Calculated properties

We ran DFT-PBEsol on Ag1 Ti4 Zn1 (P4/mmm) and found that its bulk modulus is 125 GPa.
When Ni3 Sr2(100) surface (Immm) (film 8.4 angstroms in thickness) is calculated with DFT (LDA) (remark: doubtful: it includes the strain energy of another functional's geometry), the surface energy is 1.13 J/m².
When Ba1 Cu1 La1 O4 (I4mm) is calculated with vdW-DF3-opt2, the density of states within about 0.4 eV of the Fermi level is 0.270 states/eV per atom.
We ran SCAN+rVV10 on a sheet of ordered MoS1.5Te0.5 (P2/m) (2-layer) and found that its electron affinity is 3.65 eV.
When a substitutional arsenic impurity at the beryllium site (As_{Be}) in Be2 Hf1 (P6/mmm) (1 of 24 replaced) is calculated with MS2, the density of states within about 0.4 eV of the Fermi level is 0.486 states/eV per atom.
We ran DFT-r2SCAN on L12 Ni3Ge and found that its volume is 11.0 Å³ per atom.
We ran OFR2 on neutral interstitial hydrogen (H_{i}) in Au3 Ba1 Ga2 (P6/mmm) (36-atom simulation cell, with respect to the elemental phases) (remark: doubtful: it includes the strain energy of another functional's geometry) and found that its formation energy is 0.24 eV.
We ran HSE12s on Al2 Nb3(100) surface (P4/mbm) (film 10.4 angstroms in thickness) and found that its calculated band gap is 0.00 eV.
We ran DFT-r2SCAN on a neutral copper vacancy defect (Vac_{Cu}) (next to 6 Cu and 6 Zn) in Cu7 Ni1 Zn4 (P-1) (24 atoms/cell) and found that its mean outward shift of the defect site's first shell of neighbours is -0.018 Å and its largest shift of a host atom is 0.090 Å.
When a neutral As-on-Ga antisite (site 1 of 3) in In3Ga3As2Sb4 (P3m1) (36-atom cell) is calculated with DFT-PBEsol (remark: doubtful), the net spin moment of the cell is 0.327 μB and the largest spin moment on one atom is 0.033 μB.
We ran EV93 on a neutral potassium vacancy defect (Vac_{K}) in K1 Na1 Rb1 Sb1 (F-43m) (32 atoms/cell) (remark: doubtful) and found that its net spin moment of the cell is 0.938 μB.
When Nd2BiSb3O8I2 (I4mm) is calculated with DFT-PBEsol, the formation energy is -2.00 eV per atom.
We ran DFT-PBEsol on Mg2 Pb2 S1 Se2 Te1 (P-1) and found that its mean electron effective mass is 0.33 electron masses.
We ran DFT-PBEsol on a (101) film of Ga1 Pt1 Si1 (around 10 Å in thickness, indices relative to the ordered structure's axes, outermost Ga exchanged for Al) and found that its work function is 4.62 eV.
We ran r²SCAN+SOC on the (100) surface of Pb7Se6Te (C2/m) (13.6 Å film) and found that its ionization potential is 4.66 eV.
We ran DFT-r2SCAN on Bi1 Sc1 Zr1 (I4/mmm) and found that its lattice constant a is 4.236 Å and its lattice constant c is 16.21 Å.
When the (110) surface of TiGeO4 (C2/m) (10.5 Å film) is calculated with DFT-r2SCAN, the calculated band gap is 3.09 eV.
We ran DFT-PBEsol on a neutral oxygen vacancy defect (Vac_{O}) (site 2 of 2) in As2 O8 Sc1 Y1 (I-4m2) (48-atom simulation cell, with respect to the elemental phases) and found that its formation energy is 2.47 eV.
When Pb1 S2 Sn1 (P-3m1) is calculated with HISS, the calculated smallest direct gap is 0.312 eV.
We ran DFT-HSE06 on Co1 Cu1 S2(11-20) surface (R-3m) (film 11.6 angstroms in thickness) (remark: doubtful: it includes the strain energy of another functional's geometry) and found that its surface energy is 0.86 J/m².
We ran r²SCAN+D3(BJ)-ATM+SOC on C substituting for N (next to 6 Nb) in TiNb2N3 (P-6m2) (1 in 12) and found that its density of states within about 0.4 eV of the Fermi level is 0.489 states/eV per atom.
We ran DFT-r2SCAN on C2 Ta2 Ti1 (C2/c) and found that its lattice constant a is 5.360 Å, its lattice constant b is 9.343 Å and its lattice constant c is 5.373 Å.
We ran PBEsol+U on LaFe3B4O12 (R32) (remark: not the ground state) and found that its largest spin moment on one atom is 4.329 μB.
When Ga substituting for Si in PtAl4Si (P4/mmm) (1 in 4) is calculated with DFT-HSE06, the density of states within about 0.4 eV of the Fermi level is 0.220 states/eV per atom.